First-principles data

compound, symmetry, case, theory, remark, surface energy [J/m2], observed
Ti2Ni, #225, "(1 1 1) face, 6.8 Å thin film", MACE-MPA-0 (machine-learned potential), -, 1.4, -
D0a Ni3Ta, -, "(1 0 0) face, 8.5 Å thin film", DFT (PBEsol), doubtful: it includes the strain energy of another functional's geometry, 2.8, -
zinc-blende GaN, -, "(1 1 0) face, 8.1 Å thin film", DFT (PBE), doubtful: it includes the strain energy of another functional's geometry, 1.9, -
ZnTe, #216, "(1 1 0) face, 10.9 Å thin film", DFT (PBE), -, 0.3, "surface energy = 0.56 J/m² ((110) face, fracture energy, fracture experiments)"
L12 Pt3Ti, -, "(1 1 1) face, 13.5 Å thin film", DFT (PBE), doubtful: it includes the strain energy of another functional's geometry, 1.6, -
wurtzite AlN, -, "(11-20) face, 6.3 Å thin film", DFT (PBE), -, 2.2, -
PbTaS2, #194, "(11-20) face, 5.1 Å thin film", r²SCAN+SOC, doubtful: it includes the strain energy of another functional's geometry, 1.0, -
CdO, Fm-3m, "(001) surface, 7.1 Å film", DFT (PBE), doubtful: it includes the strain energy of another functional's geometry, 0.5, "CdO (Fm-3m): mean surface energy = 0.5 J/m² (rough surface enthalpy from heat of dissolution of powder, heat of solution calorimetry)"
AlGaAsP, #8, "(0 1 0) face, 11.8 Å thin film", DFT (PBEsol), -, 0.8, -
InAlAs2, P-3m1, "(10-10) surface, 13.3 Å film", r2SCAN meta-GGA, -, 0.6, -
fluorite-type NiSi2, -, "(1 1 1) face, 9.3 Å thin film", DFT (PBE), doubtful: it includes the strain energy of another functional's geometry, 1.0, -
δ-HfN, -, "(1 1 0) face, 6.4 Å thin film", SevenNet-0 (machine-learned potential), -, 2.0, -
rhombohedral GeSe, #160, "(11-20) face, 7.8 Å thin film", DFT (PBEsol), -, 0.3, -
FeAsS, #14, "(0 1 0) face, 11.2 Å thin film", DFT (PBE), doubtful: it includes the strain energy of another functional's geometry, 1.2, -
AlFe, #221, "(1 1 0) face, 4.0 Å thin film", DFT (PBE), doubtful: it includes the strain energy of another functional's geometry, 1.7, -
Cd5S3SeTe, #160, "(11-20) face, 6.4 Å thin film", DFT (PBEsol), -, 0.4, -
CsCl-type AlRu, -, "(1 1 0) face, 8.4 Å thin film", PET-OMat-S (machine-learned potential), -, 2.1, -
TiZrSi2, #31, "(1 0 0) face, 5.6 Å thin film", PET-MAD-S 1.6 (machine-learned potential), -, 2.0, -
HfCu2P2, #164, "(0001) face, 12.1 Å thin film", SevenNet-l3i5 (machine-learned potential), -, 0.6, -
Mg2Cl3Br, P-6m2, "(11-20) surface, 8.6 Å film", DFT (PBEsol), -, 0.1, -
MoW2Si6, #12, "(0 0 1) face, 4.5 Å thin film", DFT (PBE), -, 2.4, -
alpha-LiFeO2-type InLiO2, -, "(1 1 0) face, 4.6 Å thin film", SevenNet-l3i5 (machine-learned potential), -, 1.4, -
ZnCd2Te3, #44, "(0 1 0) face, 20.2 Å thin film", RPBE, -, 0.2, -
Pb2SeTe, #166, "(11-20) face, 4.4 Å thin film", CHGNet 0.3.0 (machine-learned potential), -, 0.1, -